Computed values

LDA run on TiGeSi in P2/c, (001) surface, 6.1 Å film (remark: doubtful: it includes the strain energy of another functional's geometry) finished: surface energy = 2.00 J m⁻²
PET-MAD-S 1.6 (machine-learned potential) run on hexagonal CdSe(101̄0) surface, 11.2 Å film finished: surface energy = 0.32 J m⁻²
PET-OMAD-S (machine-learned potential) run on Si₂CGe(100) surface in Pmn2₁, 8.6 Å film finished: surface energy = 1.24 J m⁻²
PBE run on Cs₂Rb(010) surface in Fmmm, 15.1 Å film (remark: doubtful: it includes the strain energy of another functional's geometry) finished: surface energy = 0.07 J m⁻²
r2SCAN run on osbornite (TiN), (110) face, 5.9 Å film (remark: doubtful: it includes the strain energy of another functional's geometry) finished: surface energy = 3.04 J m⁻²
PET-OMat-S (machine-learned potential) run on wurtzite InN(101̄0) surface in P6₃mc, 12.3 Å film finished: surface energy = 1.19 J m⁻²
LDA run on AgCuS(100) surface in Cmcm, 7.8 Å film (remark: doubtful: it includes the strain energy of another functional's geometry) finished: surface energy = 0.43 J m⁻²
PBE run on w-BN(112̄0) surface in P6₃mc, 8.9 Å film finished: surface energy = 2.18 J m⁻²
MACE-MPA-0 (machine-learned potential) run on BaAl₄(100) surface in I4/mmm, 6.8 Å film finished: surface energy = 0.73 J m⁻²
LDA run on HfSiC2 in P3m1, (11-20) surface, 6.7 Å film finished: surface energy = 1.76 J m⁻²
PBEsol run on L12 Ni₃Mn(111) surface in Pm3̄m, 6.1 Å film finished: surface energy = 2.42 J m⁻²
r2SCAN run on SbPbAsO₆(112̄0) surface in P312, 10.4 Å film finished: surface energy = 0.93 J m⁻²
PBEsol run on TaNbC₂(112̄0) surface in R3̄m, 7.9 Å film finished: surface energy = 3.58 J m⁻²
PET-OMat-S (machine-learned potential) run on WMoGe₂Si₂(110) surface in P4mm, 7.0 Å film finished: surface energy = 1.72 J m⁻²
PBE run on CoNiGeSi(010) surface in Pmn2₁, 15.8 Å film (remark: doubtful: it includes the strain energy of another functional's geometry) finished: surface energy = 2.02 J m⁻²
PBEsol run on CoNiCu(100) surface in Imm2, 3.7 Å film finished: surface energy = 2.46 J m⁻²
PBE run on MgCdZn₂Te₄(010) surface in Cm, 4.5 Å film finished: surface energy = 0.19 J m⁻²
r2SCAN run on Fe3Ge in Pm-3m, (111) surface, 8.4 Å film (remark: doubtful: it includes the strain energy of another functional's geometry) finished: surface energy = 1.75 J m⁻²
PBEsol run on YNbO₄(001) surface in P2/c, 5.3 Å film (remark: doubtful: the cells may differ in a second way, such as a distortion that only some of them made, so their differences needn't come from the stated change) finished: surface energy = 0.93 J m⁻²
MACE-MPA-0 (machine-learned potential) run on Ga2AlSb3 in Imm2, (100) surface, 4.4 Å film finished: surface energy = 0.41 J m⁻²
MACE-MPA-0+D3(BJ) (machine-learned potential) run on MgZnO₂(010) surface in Pmc2₁, 16.8 Å film finished: surface energy = 1.56 J m⁻²
PBE run on PtAuSn8 in C222, (010) surface, 17.6 Å film finished: surface energy = 0.34 J m⁻²
PBEsol run on ZrTiSi₄(010) surface in Amm2, 5.4 Å film (remark: doubtful: it includes the strain energy of another functional's geometry) finished: surface energy = 2.31 J m⁻²
PW91 run on AlBN₂(010) surface in Pmc2₁, 5.0 Å film (remark: doubtful: it includes the strain energy of another functional's geometry) finished: surface energy = 2.63 J m⁻²
PBE run on tetragonal InTe in I4/mcm, (101) surface, 8.3 Å film finished: surface energy = 0.30 J m⁻²
PET-OMAD-S (machine-learned potential) run on NiAs-type PtSb(101̄0) surface, 7.3 Å film finished: surface energy = 0.67 J m⁻²
PBEsol run on β-SbO₂(001) surface in C2/c, 9.1 Å film finished: surface energy = 1.57 J m⁻²
r2SCAN+rVV10+SOC run on PtNiSi2 in Pmc21, (010) surface, 11.7 Å film (remark: doubtful: it includes the strain energy of another functional's geometry) finished: surface energy = 2.51 J m⁻²
PBE+D3 run on GeSiO4 in P-421m, (001) surface, 11.2 Å film (remark: doubtful: it includes the strain energy of another functional's geometry) finished: surface energy = 2.58 J m⁻²
PW91 run on hexagonal LaCl₃(0001) surface, 4.4 Å film (remark: doubtful: it includes the strain energy of another functional's geometry) finished: surface energy = 0.08 J m⁻²
PBE run on C54 TiGe₂(001) surface, 6.6 Å film finished: surface energy = 1.53 J m⁻²
MACE-MPA-0 (machine-learned potential) run on delta′-NbN in P63/mmc, (10-10) surface, 5.2 Å film finished: surface energy = 1.82 J m⁻²